Simulation summary

Calculations on the (11-20) surface of GePbC in P-3m1 (5.8 Å film) with DFT (r2SCAN) yield a surface energy of 0.82 J/m².
Calculations on tetragonal Mg$_{3}$MnO$_{4}$(100) surface in I4/mmm, No. 139 (film 10.6 angstroms in thickness) with r²SCAN+rVV10 (remark: not the ground state; doubtful: it includes the strain energy of another functional's geometry) yield a surface energy of 1.13 J/m².
With DFT (PBEsol), we obtain for trigonal Sn$_{2}$GeSe$_{3}$(11$\bar{2}$0) surface in P3m1, No. 156 (film 8.2 angstroms in thickness) a surface energy of 0.31 J/m².
Calculations on the (100) surface of Cu2InAlTe4 in I-4 (6.1 Å film) with PBEsol+D3(BJ) (remark: doubtful: it includes the strain energy of another functional's geometry) yield a surface energy of 0.82 J/m².
With PET-MAD-S 1.6 (machine-learned potential), we obtain for rhombohedral MgYSc$_{2}$Zn$_{4}$(10$\bar{1}$0) surface in R$\bar{3}$m, No. 166 (film 4.1 angstroms in thickness) a surface energy of 1.31 J/m².
Calculations on the (110) surface of Ir2NiGe4 in C2/m (10.1 Å film) with r²SCAN+rVV10 (remark: doubtful: it includes the strain energy of another functional's geometry) yield a surface energy of 1.72 J/m².
Calculations on monoclinic SrAuBiSe$_{3}$(110) surface in P2$_{1}$/m, No. 11 (film 10.8 angstroms in thickness) with DFT (PBEsol) yield a surface energy of 0.62 J/m².
With MACE-MPA-0 (machine-learned potential), we obtain for monoclinic Sc$_{2}$RhGeSi(001) surface in C2/m, No. 12 (film 8.4 angstroms in thickness) a surface energy of 1.13 J/m².
With hybrid DFT (HSE06), we obtain for orthorhombic GaAlAsSb(010) surface in Pmc2$_{1}$, No. 26 (film 21.6 angstroms in thickness) a surface energy of 0.49 J/m².
With DFT (PBEsol), we obtain for orthorhombic LaGa$_{2}$Al$_{4}$(100) surface in Cmmm, No. 65 (film 8.5 angstroms in thickness) a surface energy of 0.98 J/m².
With DFT (r2SCAN), we obtain for cubic WAl(110) surface in Fd$\bar{3}$m, No. 227 (film 8.8 angstroms in thickness) a surface energy of 2.35 J/m².
Calculations on tetragonal Mg$_{5}$Pt$_{3}$(101) surface in I4/mcm, No. 140 (film 11.7 angstroms in thickness) with N12 (remark: doubtful: it includes the strain energy of another functional's geometry) yield a surface energy of 1.19 J/m².
With DFT (PBEsol), we obtain for the (10-10) surface of Sc3FeGa3Sn2 in P-62m (12.0 Å film) a surface energy of 1.08 J/m².
With DFT (PBEsol), we obtain for tetragonal SnAs(100) surface in I4mm, No. 107 (film 4.0 angstroms in thickness) a surface energy of 0.57 J/m².
Calculations on rhombohedral Au$_{2}$SnSb(11$\bar{2}$0) surface in R3m, No. 160 (film 6.2 angstroms in thickness) with HISS+SOC (remark: doubtful: it includes the strain energy of another functional's geometry) yield a surface energy of 0.45 J/m².
With DFT (r2SCAN), we obtain for orthorhombic BaPdZn$_{2}$(001) surface in Cmcm, No. 63 (film 11.3 angstroms in thickness) a surface energy of 0.74 J/m².
With hybrid DFT (HSE06), we obtain for the (001) surface of LaPdIn2 in Cmcm (7.5 Å film) (remark: doubtful: it includes the strain energy of another functional's geometry) a surface energy of 1.14 J/m².
Calculations on monoclinic Tl$_{2}$CO$_{3}$(001) surface in C2/m, No. 12 (film 6.4 angstroms in thickness) with DFT (r2SCAN) yield a surface energy of 0.13 J/m².
Calculations on the (100) surface of SrAg3Ga in I4mm (9.4 Å film) with r²SCAN+SOC yield a surface energy of 0.79 J/m².
Calculations on cubic Te(001) surface in Pm$\bar{3}$m, No. 221 (film 6.5 angstroms in thickness) with DFT (r2SCAN) yield a surface energy of 0.26 J/m².
Calculations on tetragonal Cs$_{2}$MgBr$_{4}$(100) surface in I4/mmm, No. 139 (film 8.0 angstroms in thickness) with PET-MAD-S 1.6 (machine-learned potential) yield a surface energy of 0.22 J/m².
Calculations on orthorhombic Co$_{3}$Si(010) surface in Cmcm, No. 63 (film 7.3 angstroms in thickness) with DFT-LDA (remark: doubtful: it includes the strain energy of another functional's geometry) yield a surface energy of 3.65 J/m².
With DFT (r2SCAN), we obtain for tetragonal SrNi$_{2}$Sb$_{2}$(100) surface in P4/nmm, No. 129 (film 8.9 angstroms in thickness) a surface energy of 0.73 J/m².
Calculations on rhombohedral Cu$_{3}$Si$_{2}$(10$\bar{1}$1) surface in R$\bar{3}$m, No. 166 (film 9.3 angstroms in thickness) with vdW-DF-C09 (remark: doubtful: it includes the strain energy of another functional's geometry) yield a surface energy of 1.70 J/m².
Calculations on tetragonal Zr$_{2}$Ni$_{2}$GaSb(110) surface in I$\bar{4}$2d, No. 122 (film 8.4 angstroms in thickness) with DFT (r2SCAN) yield a surface energy of 1.96 J/m².
With r²SCAN+rVV10, we obtain for hexagonal Pd$_{6}$Ge$_{2}$As(10$\bar{1}$0) surface in P$\bar{6}$2m, No. 189 (film 5.9 angstroms in thickness) a surface energy of 1.71 J/m².
With DFT (PBEsol), we obtain for tetragonal TiVAs(100) surface in P4/nmm, No. 129 (film 8.9 angstroms in thickness) a surface energy of 2.23 J/m².
With hybrid DFT (HSE06), we obtain for the (010) surface of Ag2CdSiS3Se in Cm (3.9 Å film) a surface energy of 0.36 J/m².
With N12, we obtain for tetragonal TaB$_{2}$(110) surface in I4$_{1}$/amd, No. 141 (film 11.2 angstroms in thickness) (remark: doubtful: it includes the strain energy of another functional's geometry) a surface energy of 2.33 J/m².
Calculations on tetragonal Y$_{2}$SbTe(110) surface in P4/mmm, No. 123 (film 18.3 angstroms in thickness) with TM (remark: doubtful: it includes the strain energy of another functional's geometry) yield a surface energy of 0.60 J/m².
Calculations on orthorhombic K$_{2}$PdS$_{2}$(010) surface in Cmc2$_{1}$, No. 36 (film 17.2 angstroms in thickness) with PET-MAD-S 1.6 (machine-learned potential) yield a surface energy of 0.62 J/m².
Calculations on tetragonal MgAg$_{2}$SiTe$_{4}$(100) surface in I$\bar{4}$2m, No. 121 (film 12.6 angstroms in thickness) with hybrid DFT (HSE06) yield a surface energy of 0.39 J/m².